First-principles data

Q: What does rev-vdW-DF2 give for the Mo(CH3)Cl4* + H* → MoCl4* + CH4* step on the (111) surface of Mo (remark: this method puts whole depositions too far uphill)?
A: The reaction energy (each species adsorbed separately) is 0.45 eV.

Task: estimate the BEEF-vdW on rev-vdW-DF2 geometries result for an ordered monolayer of the carboxylic acid C12H22O2 (R-COOH → RCOO* + ½ H2, R = undec-10-enyl) on bare Ag(111) surface (4.63 × 10¹⁴ molecules/cm², 1 per cell) (remark: not checked against measurements).
Answer: reaction energy per molecule (from the uncoated surface and the gas, negative if favourable) -0.67 eV and work function of the uncoated surface 4.65 eV

Q: What does r²SCAN give for a Ga atom (with a share of the trapped electrons; neighbours O at 1.90, 1.93 and 1.97 Å; nearest metal Ga at 2.50 Å; 1.87 Å from the defect) at an O vacancy holding one H (charge -1; as H on metal; the missing O was bonded to 3 Ga; nearest metals Ga at 1.7 Å, Ga at 1.9 Å, Ga at 2.1 Å, Ga at 3.1 Å and Ga at 3.3 Å) in a-Ga2O3 (remark: not checked against measurements; a learned potential made the glass; metals trap two of the electrons; includes a lasting rearrangement of the glass; without the cell's charged background, about 0.2 eV higher per unit of positive charge; with the core hole its sign may differ)?
A: The initial-state Ga 1s binding-energy shift (relative to its element's mean in the defect-free film) is 0.19 eV and the initial-state Ga 1s binding-energy shift (relative to the same atom without the defect) is 0.39 eV.

Task: estimate the r²SCAN+rVV10//rev-vdW-DF2 result for NH3* → NH2* + H* on Ru(0001) precovered with 9.8 CO/nm² (cell cross-section 1.02 nm^2) (remark: the same calculation in rev-vdW-DF2 missed its lab check on clean surfaces' barriers).
Answer: activation barrier from the adsorbed reactant 1.79 eV, reverse activation barrier from the separately adsorbed products 1.33 eV and energy of the transition state less that on the clean surface, both relative to the gas 0.02 eV

Task: estimate the r²SCAN result for H in an interstitial position complexed with H in an interstitial position in cubic boron nitride (charge 0, C3v symmetry, local vibrational mode: the highest of 3, mainly a stretch of N-H).
Answer: share of the mode's kinetic energy (on the defect's H nearest to N) 0.95, share of the mode's kinetic energy (on an N 0.99 Å from the defect's H) 0.05 and angle of the motion from a ⟨111⟩ direction (for the defect's H nearest to N) 1 degrees

Task: estimate the harmonic transition-state theory on optB88-vdW//rev-vdW-DF2 result for the reaction Rh(acac)(CO)2* → Rh(CH3C(O)CHC(CH2)O)(CO)2* + H* on Rh(111) precovered with 3.8 CO per nm² (1.57 nm² cell, acac: acetylacetonate) (remark: the same calculation in rev-vdW-DF2 missed its lab check on clean surfaces' barriers; may be too fast, as any rise to the separated fragments isn't counted).
Answer: log10 of the forward rate constant in s⁻¹ (200 °C) 8.0, log10 of the forward rate constant in s⁻¹ (300 °C) 8.8, log10 of the forward rate constant in s⁻¹ (400 °C) 9.4 and log10 of the reaction probability per collision from the gas (300 °C, if the layer doesn't block it) 0.0

Q: What does HSE06-D3(BJ)//r²SCAN+rVV10 with a CCSD(T) cluster correction give for the reaction O-H* + SiH3(NiPr2) → O-SiH3* + HNiPr2 (first ligand exchange) on Si(111), with one OH on each top Si atom (slab area 1.15 nm² per cell) (remark: not checked against measurements)?
A: The adsorption energy before reaction (negative if bound) is -0.57 eV, the reaction energy (from the separated reactants to the separated products) is -0.84 eV, the reaction energy (from the separated reactants to the adsorbed products, before desorption) is -1.17 eV and the desorption energy of the gaseous product is 0.33 eV.

Task: estimate the ωB97M-V/C-PCM//B3LYP-D4 result for the process H2O2 + Al(OH)2(NH2)(H2O) → Al(OH)2(ONH2)(H2O) + H2O in the aqueous phase (pure water as a continuum only, non-dissociated solutes at 1 mol/L) (remark: checked against only a few measurements).
Answer: Gibbs energy of reaction at 25 °C -97.8 kJ/mol

Q: What does r²SCAN give for silver at the coincidence-lattice interface of molybdenum (110) with the (0001) face of β-phase Si3N4 (one impurity atom per 1.05 nm², near-coincidence match of 15:2 surface cells, in-plane rotation 19.5°, misfit accommodated by straining Si3N4 3.6% and 1.5%) (remark: this method missed its lab check; an idealized interface, with no sites tried inside the Si3N4; the fracture surfaces are metastable; the parted face has a broken bond, near which the guest sits; includes a transfer of charge that parted faces wouldn't have)?
A: The Rice-Wang change in the work of separation per solute atom (negative if embrittling) (solute on the Si3N4 fracture surface) is -0.75 eV and the change in the work of separation per area (solute on the Si3N4 fracture surface) is -0.11 J/m².

Q: What does HSE06 at r²SCAN's lattice give for a Zn dopant on a Ga site complexed with a Si dopant on a Ga site in gallium arsenide (GaAs) (charge 0, Cs symmetry, local vibrational mode: the highest of 3)?
A: The harmonic wavenumber (64-site cell, one k-point) is 397 cm-1.

Task: estimate the HSE result for a Bi dopant on an As site in monoclinic arsenic telluride (4i site, CN = 3 (Te), mean d = 2.67 Å) (remark: this method missed its lab check).
Answer: only stable charge 0.00 e

Q: What does r²SCAN give for an In atom (bonded to 5 O; 3.38 Å from the defect) at interstitial H (charge -1; as a hydroxyl; nearest metals Ga at 2.4 Å, Ga at 2.4 Å, In at 2.8 Å, Ga at 2.9 Å and Ga at 3.0 Å) in amorphous 1:2:1 indium-gallium-zinc oxide (remark: such values missed their lab check, which had only other elements; a learned potential made the glass; it may ionize in a larger cell; metals trap two of the electrons, and in HSE06 such forms are almost never as stable as charge +1; includes a lasting rearrangement of the glass)?
A: The quadrupole coupling C_Q of ¹¹⁵In is -297 MHz and the field-gradient asymmetry η is 0.59.

Q: What does r²SCAN+rVV10 give for the ligand transfer F* + GaCl3 → Cl* + GaFCl2, which hands Cl to a top Sc atom (originally bonded to 5 F) on ScF3(100) at its fivefold site (1.62 nm² cell)?
A: The length of the new Cl-Sc bond in the product is 2.66 Å.

Q: What does RPBE ΔSCF on r²SCAN+rVV10 geometries give for an N atom (in C2H6N; bonded to 2 C, and to 2 Cu of the surface; one of 2 alike) of the adsorbed product of the step Ti(NMe2)3* → Ti(NMe2)2* + NMe2* (earlier: Ti(NMe2)4 dissociates at its bond to NMe2) on clean Cu(111) surface (surface coverage 1.14 nm⁻²) (remark: its lab check passed, but had no case like this; the product may have lower forms)?
A: The core-level N 1s binding energy (from the Fermi level, calibrated to one measured line) is 397.80 eV.

Q: What does r²SCAN give for an isolated 4.8 nm thick (110) slab of copper dialuminide (CuAl2) (I4/mcm) (45 atomic layers, symmetric Al termination, as-cut d_12 = 1.35 Å to the subsurface Al layer) (remark: not checked against measurements)?
A: The excess energy over the bulk crystal (0 K, surplus atoms referred to Al metal) is 0.042 eV/atom and the excess energy per nominal surface area (0 K, surplus atoms referred to Al metal) is 1.12 J/m².

Task: estimate the r²SCAN result for SiC (F-43m) (under a constant hydrostatic pressure of 8 GPa).
Answer: lattice constant a 4.307 Å
As measured, SiC (fcc, F-43m) at ambient pressure has a = 4.35 Å.

Task: estimate the BEEF-vdW on rev-vdW-DF2 geometries result for an ordered monolayer of the phosphonic acid C8H19O3P (R-PO(OH)2 → RPO3H* + ½ H2, R = octyl) on bare Pt(111) surface (remark: not checked against measurements; a small difference, which magnifies errors; at one density or more, includes a rearrangement of the surface).
Answer: reaction energy per added molecule (on going from 3.75 to 4.28 per nm², negative if favourable) -0.1 eV and reaction energy per added molecule (on going from 4.28 to 5.00 per nm², negative if favourable) 0.0 eV

Q: What does rev-vdW-DF2 give for (CH3)2NNH2 adsorbed on the Ir(111) surface precovered with 2.9 × 10^14 PF3/cm² (cell cross-section 1.03 nm^2) (remark: this method missed its lab check on clean surfaces)?
A: The adsorption energy (negative if bound) is -1.98 eV and the change in adsorption energy from the clean surface (positive if weaker) is -0.13 eV.

Task: estimate the PBEsol on r²SCAN geometries result for Fe diffusion via vacancies in dinickel silicide (Ni2Si) (Pnma) (substitutional on the Ni site, paired with a Ni vacancy, b < a < c setting).
Answer: magnetic moment of Fe (at the transition state) 0.71 μB

Q: What does HSE06 on r²SCAN geometries give for a single Ni impurity atom in H-free SiOC glass with 9% C (E_F − E_VBM = E_g/2) (remark: not checked against measurements; the glass is a bond-switching model)?
A: The most stable charge state is 1 e.

Q: What does HISS give for a Sn dopant on a La site in A-type lanthanum oxide (total spin moment of 0 μB in the -1 charge state and 1 μB in the -2 charge state, with a metastable structure in the -1 charge state) (remark: one charge is never the lowest (negative U); one vibration describes it poorly; such values missed their lab check)?
A: The Huang Rhys factor (charge -1, from the geometry of charge -2) is 81, the effective phonon energy (charge -1, along the -1/-2 configuration coordinate) is 23 meV and the effective phonon energy (charge -2, along the -1/-2 configuration coordinate) is 14 meV.

Task: estimate the PBEsol on r²SCAN+rVV10 geometries result for a free-standing (001) film of 6 cation layers cut from polar orthorhombic (Pca21) Hf0.5Zr0.5O2 (polar axis c, Hf and Zr in alternate planes, 1×2 cell, with 2 × (OH⁻ added on the positive face and H⁺ added on the negative face), doped with 1 La for Hf and 1 F for O per 53 Å² cell, dopants in the middle layers) (remark: not checked against measurements; includes a lasting rearrangement of the host; includes a rearrangement of a face).
Answer: solution energy (taking up hexagonal La2O3 and HF and giving off monoclinic HfO2 and H2O) -0.800 eV per La

Q: What does DD-PBE0 on HSE06 geometries give for a Ru dopant on an Al site in alpha-alumina (charge +2, spin 3/2, about C3 symmetry, nucleus: Al with 6 O at 1.80 to 2.08 Å, 2.74 Å from the atom with the most spin)?
A: The quadrupole coupling eQVzz/h of ²⁷Al is 8.77 MHz and the net spin on the atom (in its Voronoi cell) is 0.001 electrons.

Q: What does HSE06 on r²SCAN geometries give for Zn2SnO4 (P4122) with Ta at 1.5×10²¹ cm⁻³ on 12.5% of Sn sites (periodic charge-neutral doping, pristine r2SCAN lattice constants, SOC not included) (remark: not checked against measurements)?
A: The Fermi level above the conduction band edge (undoped host with as many electrons in rigid bands) is 1.385 eV and the density of states at the Fermi level (undoped host with as many electrons in rigid bands) is 2.2e+21 per eV per cm³.

Q: What does r²SCAN+rVV10 give for the etch step (*Ge)2GeF2 + H2O(g) → (*Ge)GeF2(OH) + *GeH (H2O breaking the Ge-Ge back bond; once the site has reacted with 1 F2) on F-terminated Ge(111) (one F per surface Ge atom) (supercell cross-section 1.25 nm²) (remark: an adsorbed atom starts beneath the surface; its k-points omit Γ, so the gap may be too wide)?
A: The highest occupied level of the slab (before the step, relative to vacuum) is -7.59 eV and the lowest unoccupied level of the slab (before the step, relative to vacuum) is -6.09 eV.

Q: What does ωB97M-V/SMD//B3LYP-D4 give for the first intermediate in the aqueous cleavage of the B-N bond of B(NH2)2-NHB(NH2)2 (a cluster model of boron nitride) by acid hydrolysis with H3O⁺ (3 further explicit waters, etchant at 1 mol/L, associative path; at this point: adduct)?
A: The B-N Wiberg bond order (bond to the leaving group) is 0.89, the intrinsic atomic orbital charge on the central B is 0.77 e, the intrinsic atomic orbital charge on the leaving N is -0.85 e and the B-O Wiberg bond order (new bond) is 0.60.

Q: What does LAK on r²SCAN geometries give for an H atom (neighbours Zn at 1.73 Å (which has 4 O), In at 1.96 Å (5 O); nearest O at 2.51 and 2.61 Å) at an O vacancy holding one H (charge -1; as H on metal; the missing O was bonded to 1 In, 1 Ga and 1 Zn; nearest metals Zn at 1.5 Å, In at 2.1 Å, Ga at 2.5 Å, Zn at 3.3 Å and Zn at 3.4 Å) in amorphous In-Ga-Zn oxide (In:Ga:Zn = 5:1:3) (remark: such values missed their lab check, which had only other elements; a learned potential made the glass; it may ionize in a larger cell; metals trap two of the electrons, and in HSE06 such forms are almost never as stable as charge +1)?
A: The quadrupole coupling C_Q of ²H is 0.036 MHz and the field-gradient asymmetry η is 0.87.

Q: What does PBE0-D3(BJ)//ωB97X-D3(BJ) give for the gas-phase ligand exchange Ru(CH2CHCH2)2(cod) + Si2H6 → RuH(CH2CHCH2)(cod) + CH2CHCH2SiH2SiH3 (cod: 1,5-cyclooctadiene) (remark: not checked against measurements)?
A: The reaction enthalpy at 298 K is 63.4 kJ/mol.

Q: What does HSE06 on r²SCAN geometries give for an additional zinc atom in the amorphous HfO2 matrix (net charge +2, Fermi energy at midgap, cell average over ground-state sites) (remark: not checked against measurements; a learned potential made the glass; the glass settled further in some cells)?
A: The solution energy (against a free Zn atom) is -1.78 eV.

Q: What does r²SCAN+rVV10 give for the reaction O-SbCl2* + H → O-SbCl* + HCl (ligand's removal by a hydrogen atom; following O-H* + SbCl3 → O-SbCl2* + HCl; the grafted Sb is bonded to one O of the surface) on α-cristobalite SiO2(101) with 4.9 single silanols per nm² (1.63 nm² cell)?
A: The Bader charge of the reacting Sb atom at the transition state is 1.77 e, the Bader charge of the reacting Cl atom at the transition state is -0.51 e and the Bader charge of the reacting H atom at the transition state is -0.01 e.

Task: estimate the RPBE on r²SCAN geometries result for Os interstitial migration in TiAlN2 (I4_1/amd) (atomically ordered alloy) (remark: not checked against measurements).
Answer: migration barrier (along [100]) 1.85 eV, migration barrier (in all three dimensions) 1.98 eV and solution energy at the highest saddle (against bulk Os) 11.49 eV

Q: What does HISS + transition-state theory with a kT/h prefactor give for O-vacancy defect near the interface between SiO2 and Ge(001) (0.5 Å into the amorphous SiO2 from interface 1, total charge +1, reaction: Si-H-Ge → Si-Ge + H on a nearby anion) (remark: one path at one site in one model; the products have a lower arrangement; not checked against measurements)?
A: The log10 of the zero-point-corrected reverse rate per second (at 125 °C) is -10.8 and the log10 of the zero-point-corrected reverse rate per second (at 400 °C) is -0.9.